DFT results

Formula, Symmetry, Case, experimental value, Method, Remark, E_form [eV/atom]
VTiTaC3, "I4mm, No. 107", -, -, DFT-PBEsol, -, -0.7
Nb3MoN4, "Pmm2, No. 25", -, -, DFT-PBEsol, -, -1.2
rock-salt TaC, "Fm-3m, No. 225", -, formation enthalpy -0.7592 eV/atom (298 K), DFT (LDA), -, -0.7
Cd2Zn6S6TeSe, "Pm, No. 6", -, -, DFT-PBE, doubtful: it includes the strain energy of another functional's geometry, -0.7
damiaoite (PtIn2), -, -, -, DFT-PBEsol, -, -0.5
Ag4AlGa3O4Se4, "R3m, No. 160", -, -, SevenNet-0 (machine-learned potential), doubtful: it includes the strain energy of another functional's geometry, -0.6
MoSeTe, P63mc, -, -, rSCAN, doubtful: it includes the strain energy of another functional's geometry, -0.5
YGaInN3, Cc, -, -, DFT-PBE, -, -0.6
InGaAlSb3, "P3m1, No. 156", -, -, DFT (LDA), doubtful: it includes the strain energy of another functional's geometry, -0.1
Pd2Si, "P-62m, No. 189", -, formation enthalpy -240 kJ/mol (298 K), DFT-PBE, doubtful: it includes the strain energy of another functional's geometry, -0.7
BiSbSeTe2, "Pm, No. 6", "nanosheet, 1 layer", -, PET-OMat-S+D3(BJ) (machine-learned potential), -, -0.2
rutile SnO2, -, -, "formation enthalpy -581 kJ/mol (tetragonal, 293 K)", DFT (r2SCAN), doubtful: it includes the strain energy of another functional's geometry, -2.0
SnPb3CGe3, Amm2, -, -, DFT-PBEsol, -, 0.6
ZrTiSn2Se8, P2/m, -, -, SevenNet-l3i5 (machine-learned potential), doubtful: it includes the strain energy of another functional's geometry, -0.8
Ge2TeSe, -, sheet, -, DFT (LDA), -, 0.0
GeSi3C6, Cm, -, -, vdW-DF2, doubtful: it includes the strain energy of another functional's geometry, 0.7